Simulation summary

In the lab, unstrained ZrS2 (P-3m1) shows a band gap of 1.82 eV. Within rVV10, ZrS2 [R-3m] (+1% biaxial strain in the (0001) plane, other dimensions held) is found to have a calculated band gap of 0.93 eV.
Within LDA, γ-GaSe [R3m] (+1% uniaxial strain along [1-100]) is found to have an energy relative to the unstrained cell of 0.614 meV/atom and a uniaxial stress, positive in tension of 0.904 GPa.
the indium gallium aluminum phosphide InGaAl4P6 [P3m1] was studied in PBEsol, where its volume equals 21.2 Å³/atom.
CaClI [C2/m] (-1.5% [001] uniaxial strain) was studied in SevenNet-l3i5+D3(BJ) (machine-learned potential) (remark: without LO-TO splitting), where its top optical phonon equals 233 cm-1.
the tantalum titanium silicide TaTiSi [I4/mmm] was studied in PET-MAD-S 1.6 (machine-learned potential), where its shear modulus (Hill average) equals 80.21 GPa, its Young's modulus (Hill average) equals 204.8 GPa, its elastic constant C11 equals 220.3 GPa, its elastic constant C12 equals 130.1 GPa, its elastic constant C13 equals 93.30 GPa and its elastic constant C33 equals 307.5 GPa.
Sc6AlGaSi4 [C2/m] (-1.6% biaxial strain in the (001) plane) was studied in vdW-DF2, where its density of states within about 0.4 eV of the Fermi level equals 0.596 states/eV per atom, its energy relative to the unstrained cell equals 7.095 meV/atom and its mean in-plane stress, positive in tension equals -3.590 GPa.
CaIn2Zn3 [P4/mmm] was studied in r2SCAN+SOC, where its volume equals 21.3 Å³/atom.
the rubidium oxide RbO [Immm] was studied in LDA, where its volume equals 20.3 Å³/atom.
the niobium lead carbide Nb2PbC [P6_3/mmc] was studied in HSE12, where its lowest optical phonon at the zone centre (negative if imaginary) equals 52.58 cm⁻¹.
ZrZnAl2 [P4/mmm] (at 1.5 GPa) was studied in SevenNet-0 (machine-learned potential), where its volume equals 16.8 Å³/atom.
the tantalum nitride Ta3N [P-6m2] was studied in rVV10 (remark: doubtful: it includes the strain energy of another functional's geometry), where its energy of formation equals -0.41 eV/atom.
ordered Li3Sb0.5As0.5 [P-3m1] (superlattice with 2/2 periodicity) was studied in PBEsol+D3, where its calculated band gap equals 0.26 eV.
cubic inverse perovskite Ca3GeO (+0.75% [001] uniaxial strain) was studied in r²SCAN, where its lowest optical phonon at the zone centre (negative if imaginary) equals 91.08 cm⁻¹.
Within PBEsol, C3SiTaW [P3m1] is found to have a density of states within about 0.2 eV of the Fermi level of 0.393 states/eV per atom, a shear modulus (Hill average) of 87.02 GPa, a Young's modulus (Hill average) of 232.1 GPa, an elastic constant C11 of 384.3 GPa, an elastic constant C12 of 136.3 GPa and an elastic constant C13 of 153.5 GPa.
ordered InTe0.5S0.5 [Pmn2_1] (-1% [001] uniaxial strain) was studied in r²SCAN (remark: without LO-TO splitting), where its top optical phonon equals 311 cm-1.
intermetallic TiNbMoCu [F-43m] (biaxially strained by +0.5% in the (001) plane) was studied in PBEsol, where its lowest optical phonon at the zone centre (negative if imaginary) equals 170.7 cm⁻¹.